Computed values

vdW-DF-C09 gives Bi$_4$Y$_3$La$_2$Sb (Imm2) a density of states within about 0.4 eV of the Fermi level of 0.192 states/eV per atom. BEEF-vdW gives the (1 0 1) surface of AlTi$_5$Sb$_2$ (I4/mcm) (t$_{film}$ = 4.6 Å) (remark: doubtful: it includes the strain energy of another functional's geometry) a surface energy of 1.5 J/m2. DFT-PBEsol predicts that Zn$_2$Ag$_2$TeO$_6$ (C2/m) has a mean electron mass of 0.48 m_e. DFT-PBEsol predicts that a neutral v$_{Cu}$ center (site 1 of 2) in AlCu$_2$Ni (I$\bar{4}$m2) (32-atom simulation cell) has a density of states within about 0.4 eV of the Fermi level of 0.411 states/eV per atom. DFT-PBEsol predicts that Cs2RhF4Cl2 (I4/mmm) has a volume of 23 Å³/atom. DFT-PBEsol predicts that a Ge$_{Bi}$ center in AlBiF$_6$ (R$\bar{3}$) (1/4 substitution) has a computed gap between filled and empty levels of 0.417 eV. PET-OMAD-S+D3(BJ) (machine-learned potential) predicts that ordered In$_{1.5}$Ga$_{0.5}$Te$_5$ (Cm) has a bulk modulus of 31 GPa. DFT-r2SCAN predicts that a neutral S-on-Pd antisite in PdGeS (Pca21) (24-atom cell, from the pure elements) has a defect formation energy of 1.3 eV. DFT (LDA) gives ordered Hf$_{0.5}$Ti$_{0.5}$Ag$_5$ (I4/mmm) (remark: doubtful: it includes the strain energy of another functional's geometry) an energy of formation of 0.0 eV/atom. PBEsol+DMFT gives GaRhLa (P4/nmm) a largest lasting moment of a d shell in the paramagnet of 0.016 μB, a largest instantaneous moment of a d shell of 1.208 μB and a mass enhancement of the quasiparticles of 1.021. r²SCAN+rVV10 predicts that a S$_{P}$ center in TaP (I4$_1$md) (1/18 substitution) (remark: doubtful: it includes the strain energy of another functional's geometry) has a substitution energy of -0.2 eV. DFT (LDA) gives the (11$\bar{2}$0) surface of 15R-ZnS (t$_{film}$ = 5.7 Å) (remark: doubtful: it includes the strain energy of another functional's geometry) a surface energy of 0.7 J/m2. mBEEF predicts that a neutral v$_{Al}$ center (2-fold site) in Al$_5$Ag$_2$Sr (Immm) (supercell size: 32 atoms, reference: pure elements) (remark: doubtful: it includes the strain energy of another functional's geometry) has a defect formation energy of 0.7 eV. DFT-r2SCAN predicts that the (1 0 0) surface of MoTa$_2$Si$_2$ (P4/mbm) (t$_{film}$ = 6.5 Å) has a surface energy of 2.5 J/m2. HISS+SOC gives a (010) film of Pd$_4$InSb$_3$ (ca. 11 Å thick, in the ordered crystal's own setting) a computed band gap of 0.0 eV. DFT-r2SCAN gives a neutral Sn vacancy in Ti2TaSn (P42/mmc) (32-atom cell) a density of states within about 0.4 eV of the Fermi level of 1.357 states/eV per atom.